Calculated properties

| Compound | Space group | Functional | Remark | Electron effective mass [m_e] |
|---|---|---|---|---|
| ReLiNaI6 | P312 | r2SCAN+rVV10 | not the ground state; doubtful | 1.16 |
| Bi2SeO6 | Ccce | DFT-PBEsol | - | 0.47 |
| AlRbO2 | I-42d | rMS-RPBEl | - | 0.39 |
| BiCuO2 | C2/m | DFT-PBEsol | - | 0.32 |
| InGeTe3 | R-3 | HSEsol | - | 0.11 |
| pyrochlore In2Si2O7 | - | DFT-PBEsol | - | 0.27 |
| B3 BeSe | - | SCAN | - | 0.35 |
| AuSrP | P2_13 | rev-vdW-DF2 | - | 0.32 |